Q: What does an optimally tuned hybrid (PBE-based) give for α-tin monosulfide (Pnma)?
A: The tuned short-range exact-exchange mixing parameter is 20.9 % and the ⟨r²⟩ − ⟨r⟩² of the Wannier function used for tuning is 2.69 Å².